DFT results

Crystal, Symmetry, Method, Remark, Result, experiment
CsKH₂F₄, I422, DFT-PBEsol, -, ρ_calc 3.230 g/cm³; avg. NN distance rNN 1.596 Å; a-axis lattice constant 5.925 Å; length of lattice vector c 7.322 Å; mean K–neighbor distance (8 nearest neighbors) 2.939 Å; mean Cs–neighbor distance (8 nearest neighbors) 2.939 Å, -
HfTiO₄, Pc, DFT-PBEsol, "doubtful: the pseudopotential, basis or grid may have caused an error", ρ_calc 7.458 g/cm³; a-axis lattice constant 4.942 Å; cell length b 4.957 Å; length of lattice vector c 5.314 Å; mean Hf–neighbor distance (7 nearest neighbors) 2.133 Å, HfTiO4 (Pbcn): density = 7.21 g/cm³